Computed values

initially bare Si(100), with buckled dimers (p(2×2)), after adsorbing 10.2 I per nm², 1.18 nm² cell by r2SCAN+rVV10 (remark: a rebuilt layer, which a real surface needn't reach; this method missed its lab check on level shifts) => energy of the highest occupied electronic state in the slab's upper half, with the vacuum level at zero -5.79 eV, lowest unoccupied state in the upper half of the slab, referenced to the vacuum level -4.33 eV
4H-SiC(000-1) slab whose top C atoms each carry one H, after adsorbing 4.1 H per nm², surface unit cell of 0.98 nm² by HSE06//r2SCAN+rVV10 (remark: a rebuilt layer, which a real surface needn't reach; on the hexagonally stacked one of this polytype's two terraces; r2SCAN+rVV10 missed its lab check on level shifts) => energy of the highest occupied electronic state in the slab's upper half, with the vacuum level at zero -4.93 eV, lowest unoccupied state in the upper half of the slab, referenced to the vacuum level -1.43 eV
AlN(0001), with three F for every four top Al atoms, 1.00 nm² cell by HSE06//r2SCAN+rVV10 (remark: the polar slab has an unscreened field) => energy of the highest occupied electronic state in the slab's upper half, with the vacuum level at zero -9.02 eV, lowest unoccupied state in the upper half of the slab, referenced to the vacuum level -3.43 eV
reconstructed SrO-terminated tetragonal SrTiO₃(001) after hydroxylation, with bridging OH on two Sr and lattice OH, carrying 6.6 adsorbed HCl per nm², surface unit cell of 1.21 nm² by r2SCAN+rVV10 (remark: a rebuilt layer, which a real surface needn't reach) => energy of the highest occupied electronic state in the slab's upper half, with the vacuum level at zero -6.73 eV, lowest unoccupied state in the upper half of the slab, referenced to the vacuum level -4.22 eV
Cl-terminated Ge(100)-(2×1) (one Cl on each dimer atom) after adsorption of 6.3 O per nm², surface unit cell of 1.28 nm² by HSE06//r2SCAN+rVV10 (remark: a rebuilt layer, which a real surface needn't reach; r2SCAN+rVV10 missed its lab check on level shifts) => energy of the highest occupied electronic state in the slab's upper half, with the vacuum level at zero -6.68 eV, lowest unoccupied state in the upper half of the slab, referenced to the vacuum level -4.80 eV
initially bare MgO(100), after replacing 0.7 O per nm² by S, 1.41 nm² cell by HSE06//r2SCAN+rVV10 => energy of the highest occupied electronic state in the slab's upper half, with the vacuum level at zero -6.02 eV, lowest unoccupied state in the upper half of the slab, referenced to the vacuum level -1.14 eV
reconstructed, initially clean β-Si₃N₄(0001) surface with 18.7 adsorbed H atoms per nm², surface unit cell of 1.50 nm² by r2SCAN+rVV10 (remark: a rebuilt layer, which a real surface needn't reach) => energy of the highest occupied electronic state in the slab's upper half, with the vacuum level at zero -5.36 eV, lowest unoccupied state in the upper half of the slab, referenced to the vacuum level -0.66 eV